At the DFT (r2SCAN) level, a Ga atom (neighbours O at 1.87, 1.89, 1.93 and 2.01 Å; H at 1.71 Å; nearest metal Zn at 2.75 Å; 1.71 Å from the defect) at an O vacancy holding one H (charge +1; as H on metal; the missing O was bonded to 1 In, 1 Ga and 2 Zn; nearest metals Zn at 1.7 Å, Zn at 1.8 Å, Ga at 2.1 Å, In at 3.0 Å and Zn at 3.2 Å) in amorphous InGaZnO₄ generated with a cooling rate of 3 K/ps (remark: not checked against measurements; a learned potential made the glass; includes a lasting rearrangement of the glass; without the cell's charged background, about 0.2 eV higher per unit of positive charge; with the core hole its sign may differ) shows an initial-state Ga 1s binding-energy shift (relative to its element's mean in the defect-free film) of 0.45 eV and an initial-state Ga 1s binding-energy shift (relative to the same atom without the defect) of 0.22 eV.